We ran r²SCAN on Al2Pd5Th (I4/mmm) and found that its density is 10.34 g/cc, its E_compound − E_competing phases is 6 meV atom⁻¹, its energy of cohesion is 5.13 eV atom⁻¹ and its density of states at the Fermi energy is 0.21 per eV per atom.
When Dy4GeTe3 (Cmmm) is calculated with r²SCAN+rVV10, the density is 8.25 g/cc, the E_compound − E_competing phases is 5 meV atom⁻¹ and the density of states at the Fermi energy is 0.35 per eV per atom.